formula & space group & theory & real part of the relative permittivity at 633 nm & absorptive part ε$_{2}$ of the complex permittivity for 633 nm light \\
\hline
RhCu$_{2}$ & No. 164 & DFT (r2SCAN) & -15 & 19 \\
LaCuGa & No. 62 & DFT (r2SCAN) & -0.05 & 21 \\
Sr$_{2}$Pd$_{5}$Zn$_{4}$ & No. 69 & DFT (r2SCAN) & -5.7 & 14 \\
CaLaS2 & P4/mmm & DFT (r2SCAN) & 1.0 & 1.5 \\
Ca$_{2}$SnSb$_{4}$ & No. 115 & r2SCAN+rVV10 & 1.7 & 10 \\
ZrNiPd & No. 12 & DFT (r2SCAN) & 8.6 & 13 \\
Ca$_{2}$NiPt$_{2}$ & No. 71 & DFT (r2SCAN) & -1.6 & 14 \\
Al$_{6}$C$_{3}$N$_{2}$ & No. 166 & DFT (r2SCAN) & 6.9 & 0.21 \\
BaZn$_{4}$Ga$_{2}$ & No. 65 & DFT (r2SCAN) & -1.7 & 33 \\
NiCu & No. 166 & DFT (r2SCAN) & -14 & 17 \\
Ta$_{7}$Ir$_{6}$B$_{8}$ & No. 175 & DFT (r2SCAN) & 0.09 & 27 \\
Y2Cu5Ga3 & Ibam & DFT (r2SCAN) & -12 & 7.4 \\
MnCuAuGa & No. 216 & DFT (r2SCAN) & -6.2 & 10 \\
Sr$_{2}$MgAg$_{3}$Bi$_{4}$ & No. 115 & r2SCAN+rVV10 & 11 & 16 \\
V5Ru4Ir & P4/mmm & DFT (r2SCAN) & 8.8 & 37 \\
ZrRu$_{3}$Ga$_{2}$ & No. 123 & DFT (r2SCAN) & 9.7 & 16 \\
Sr$_{3}$Pd$_{7}$Zn$_{2}$ & No. 166 & DFT (r2SCAN) & -3.7 & 21 \\
Yb$_{2}$PdGe$_{6}$ & No. 64 & DFT (r2SCAN) & 7.3 & 22 \\
Ba$_{4}$MgIn$_{2}$ & No. 166 & DFT (r2SCAN) & 3.2 & 15 \\
Y3Rh2PtIn3 & P-62m & DFT (r2SCAN) & 1.6 & 12 \\
CoTiSe$_{4}$ & No. 10 & r2SCAN+rVV10 & 7.0 & 12 \\
IrZn15 & P-6m2 & DFT (r2SCAN) & -7.9 & 31 \\
Fe$_{2}$Zn & No. 141 & DFT (r2SCAN) & -8.5 & 21 \\
Li$_{2}$PtAl$_{2}$ & No. 166 & DFT (r2SCAN) & -9.0 & 7.6 \\
Ag$_{2}$Au$_{4}$Zn$_{9}$ & No. 164 & DFT (r2SCAN) & -19 & 23 \\
Sc2HfCo & Pnma & DFT (r2SCAN) & 1.6 & 22 \\
NbRhPt3 & Cmcm & DFT (r2SCAN) & 6.5 & 40 \\
PtAg$_{3}$Au$_{12}$ & No. 123 & DFT (r2SCAN) & -11 & 6.6 \\
Sc$_{7}$Zr$_{2}$ & No. 162 & DFT (r2SCAN) & -1.8 & 16 \\
NiAu$_{2}$Sb$_{6}$ & No. 162 & r2SCAN+rVV10 & -17 & 29 \\
Sr$_{3}$Pd$_{2}$Au$_{3}$ & No. 63 & DFT (r2SCAN) & -2.3 & 11 \\
Ca2Pd3Ga4Sn & P-4m2 & DFT (r2SCAN) & -10 & 11 \\